Compound & Symmetry & System & Functional & Remark & Mean electron effective mass [electron masses] \\
\hline
monoclinic NaLi3C2O6 & C2/m & - & DFT-PBE & - & 0.77 \\
HfZrSiGeO8 & I-4 & - & DFT-PBE & - & 1.61 \\
rhombohedral ZrNCl & R-3m & isolated sheet, layer count 2 & r2SCAN+D3(BJ) & - & 0.54 \\
monoclinic BiSbTe3 & Cm & - & r2SCAN+D4 & doubtful: the gap is so narrow that the bands may be inverted & 0.10 \\
LaY5Nb2O14 & C2/m & - & DFT-PBE & doubtful & 1.89 \\
monoclinic Ba2N2C2S2ICl & Pm & - & DFT-PBEsol & - & 1.45 \\
monoclinic LiNH2O3 & P21/c & isolated sheet, layer count 2 & optB88-vdW & doubtful & 6.85 \\
Bi2InSbTe6 & Cm & sheet, 1 layer & DFT (LDA) & - & 0.31 \\
cubic MgZnAl4O8 & F-43m & - & PBE+D3(BJ) & - & 0.37 \\
monoclinic La2ScAlO6 & Cm & - & MS2 & - & 0.64 \\
monoclinic ordered SnS1.5Se0.5 & Pm & isolated sheet, layer count 2 & r2SCAN+rVV10 & - & 0.36 \\
orthorhombic GeS & - & isolated sheet, layer count 3 & rVV10 & doubtful & 1.69 \\
orthorhombic Ba2SrZr2SnO9 & Cmmm & - & DFT-PBE & - & 0.77 \\
rhombohedral CdSiCl6 & R3 & - & GLLB-SC & - & 0.84 \\
Al4InAs3Sb2 & Cm & - & DFT-PBEsol & - & 0.08 \\
rhombohedral CaPbTe2 & R-3m & - & RPBE & - & 0.19 \\